Calculated properties

compound; symmetry; functional; result
Sc6P2N; P21/c; DFT-r2SCAN; "field gradient Vzz (P) -2.56 ×10²¹ V/m²; field gradient's asymmetry (P) 0.23; field gradient Vzz (N) -0.77 ×10²¹ V/m²; field gradient's asymmetry (N) 0.24; quadrupole coupling size (N) 0.380 MHz; highest NQR line (N) 0.308 MHz"
orthorhombic FePd₃O₆; Cmmm; r²SCAN+U; "field gradient Vzz (Fe) 15.2 ×10²¹ V/m²; field gradient's asymmetry (Fe) 0.51"
orthorhombic Sr₂ZnBi₂; Cmc2₁; r²SCAN+rVV10; "field gradient Vzz (Zn) -1.59 ×10²¹ V/m²; field gradient's asymmetry (Zn) 0.96; quadrupole coupling size (Zn) 4.70 MHz; highest NQR line (Zn) 1.25 MHz"
Mn2Pd6Pt; C2/m; DFT-r2SCAN; "field gradient Vzz (Mn) -0.96 ×10²¹ V/m²; field gradient's asymmetry (Mn) 0.80; quadrupole coupling size (Mn) 7.63 MHz; highest NQR line (Mn) 2.09 MHz"
tetragonal FeCu₄ZnAl₂; P4/mmm; DFT-r2SCAN; "field gradient Vzz (Fe) -3.83 ×10²¹ V/m²; field gradient's asymmetry (Fe) 0.00; field gradient Vzz (Cu) -1.99 ×10²¹ V/m²; field gradient's asymmetry (Cu) 0.06; quadrupole coupling size (Cu) 10.6 MHz; highest NQR line (Cu) 5.31 MHz"
monoclinic Y₆As₅F; C2/m; DFT-r2SCAN; "field gradient Vzz (F) -0.21 ×10²¹ V/m²; field gradient's asymmetry (F) 0.38"
Ti₂InC MAX phase; -; DFT-r2SCAN; "field gradient Vzz (Ti) 2.80 ×10²¹ V/m²; field gradient's asymmetry (Ti) 0.00; quadrupole coupling size (Ti) 16.7 MHz; highest NQR line (Ti) 3.58 MHz; field gradient Vzz (In) -24.0 ×10²¹ V/m²; field gradient's asymmetry (In) 0.00"
orthorhombic SrCaPt₂Ga₄; Amm2; DFT-r2SCAN; "field gradient Vzz (Sr) 6.78 ×10²¹ V/m²; field gradient's asymmetry (Sr) 0.98; quadrupole coupling size (Sr) 50.0 MHz; highest NQR line (Sr) 7.64 MHz; field gradient Vzz (Ca) -3.16 ×10²¹ V/m²; field gradient's asymmetry (Ca) 0.94"
Ni2PdAl3; P4/mmm; DFT-r2SCAN; "field gradient Vzz (Pd) 1.98 ×10²¹ V/m²; field gradient's asymmetry (Pd) 0.00; quadrupole coupling size (Pd) 31.6 MHz; highest NQR line (Pd) 9.49 MHz"
tetragonal CaMgAl₃; I4̄m2; DFT-r2SCAN; "field gradient Vzz (Ca) 1.11 ×10²¹ V/m²; field gradient's asymmetry (Ca) 0.00; quadrupole coupling size (Ca) 1.10 MHz; highest NQR line (Ca) 0.235 MHz; field gradient Vzz (Mg) -0.88 ×10²¹ V/m²; field gradient's asymmetry (Mg) 0.00"
rhombohedral Li₆TeO₆; R3̄; DFT-r2SCAN; "field gradient Vzz (O) 10.6 ×10²¹ V/m²; field gradient's asymmetry (O) 0.10; quadrupole coupling size (O) 6.53 MHz; highest NQR line (O) 1.96 MHz"
cubic In₃(PO₄)₂; I4̄3d; DFT-r2SCAN; "field gradient Vzz (In) -26.1 ×10²¹ V/m²; field gradient's asymmetry (In) 0.53; quadrupole coupling size (In) 488 MHz; highest NQR line (In) 79.4 MHz; field gradient Vzz (P) 1.03 ×10²¹ V/m²; field gradient's asymmetry (P) 0.00"
tetragonal CaY₄Pd₅; P4/mmm; DFT-r2SCAN; "field gradient Vzz (Ca) -0.61 ×10²¹ V/m²; field gradient's asymmetry (Ca) 0.00; quadrupole coupling size (Ca) 0.604 MHz; highest NQR line (Ca) 0.129 MHz"
orthorhombic YMg₄Ag₂; Cmmm; DFT-r2SCAN; "field gradient Vzz (Y) 3.08 ×10²¹ V/m²; field gradient's asymmetry (Y) 0.05; field gradient Vzz (Ag) -4.09 ×10²¹ V/m²; field gradient's asymmetry (Ag) 0.01"
orthorhombic CuF₂; Pbcn; r²SCAN+U; "field gradient Vzz (Cu) -22.9 ×10²¹ V/m²; field gradient's asymmetry (Cu) 0.01; quadrupole coupling size (Cu) 122 MHz; highest NQR line (Cu) 60.9 MHz; field gradient Vzz (F) 10.8 ×10²¹ V/m²; field gradient's asymmetry (F) 0.84"
monoclinic CaV₂O₆; C2/m; DFT-r2SCAN; "field gradient Vzz (Ca) 2.25 ×10²¹ V/m²; field gradient's asymmetry (Ca) 0.39; quadrupole coupling size (Ca) 2.22 MHz; highest NQR line (Ca) 0.468 MHz; field gradient Vzz (V) 4.58 ×10²¹ V/m²; field gradient's asymmetry (V) 0.84"
Sc3PtGa2; P4/mmm; DFT-r2SCAN; "field gradient Vzz (Ga) 0.51 ×10²¹ V/m²; field gradient's asymmetry (Ga) 0.00; quadrupole coupling size (Ga) 2.13 MHz; highest NQR line (Ga) 1.06 MHz"
Sc4AuSbO; Cmcm; DFT-r2SCAN; "field gradient Vzz (Sb) -4.98 ×10²¹ V/m²; field gradient's asymmetry (Sb) 0.20; quadrupole coupling size (Sb) 65.4 MHz; highest NQR line (Sb) 19.5 MHz; field gradient Vzz (O) 2.61 ×10²¹ V/m²; field gradient's asymmetry (O) 0.03"
cubic Zr₃Fe₂₀B₆; Fm3̄m; DFT-r2SCAN; "field gradient Vzz (B) 0.28 ×10²¹ V/m²; field gradient's asymmetry (B) 0.00; quadrupole coupling size (B) 0.272 MHz; highest NQR line (B) 0.136 MHz"
orthorhombic Nb₂Co₃Rh₃; Pmmm; DFT-r2SCAN; "field gradient Vzz (Nb) -0.31 ×10²¹ V/m²; field gradient's asymmetry (Nb) 0.91; quadrupole coupling size (Nb) 2.43 MHz; highest NQR line (Nb) 0.376 MHz"
SrMg9Ag2; I41/amd; DFT-r2SCAN; "field gradient Vzz (Sr) -0.85 ×10²¹ V/m²; field gradient's asymmetry (Sr) 0.00; quadrupole coupling size (Sr) 6.23 MHz; highest NQR line (Sr) 1.04 MHz; field gradient Vzz (Ag) 2.50 ×10²¹ V/m²; field gradient's asymmetry (Ag) 0.54"
orthorhombic Ti₆RhGa; Amm2; DFT-r2SCAN; "field gradient Vzz (Rh) 2.33 ×10²¹ V/m²; field gradient's asymmetry (Rh) 0.10; field gradient Vzz (Ga) -1.99 ×10²¹ V/m²; field gradient's asymmetry (Ga) 0.95; quadrupole coupling size (Ga) 8.25 MHz; highest NQR line (Ga) 4.70 MHz"
tetragonal Zr₂Pd₂Cu₂InAl; P4̄m2; DFT-r2SCAN; "field gradient Vzz (Pd) 2.52 ×10²¹ V/m²; field gradient's asymmetry (Pd) 0.65; quadrupole coupling size (Pd) 40.2 MHz; highest NQR line (Pd) 11.3 MHz; field gradient Vzz (Cu) 1.01 ×10²¹ V/m²; field gradient's asymmetry (Cu) 0.52"
tetragonal Mg₃PdAu₂; P4/mmm; DFT-r2SCAN; "field gradient Vzz (Pd) 1.42 ×10²¹ V/m²; field gradient's asymmetry (Pd) 0.00; quadrupole coupling size (Pd) 22.7 MHz; highest NQR line (Pd) 6.82 MHz"